formula; space group; system; theory; result
NaCl-type NaBr; -; uniaxial strain ∥ [110]: -1%; DFT (PBEsol); "directional harmonic mean hole mass ⟨1/mh*⟩⁻¹ 0.944 mₑ; strain energy 0.353 meV per atom; uniaxial stress (+ tensile, − compressive) -0.271 GPa"
CdHgSb4S8; C2/m, no. 12; -; r2SCAN+rVV10; "directional harmonic mean hole mass ⟨1/mh*⟩⁻¹ 0.621 mₑ; ΔE_mix vs. C2/m HgSb2S4 and C2/m CdSb2S4 12.10 meV per atom"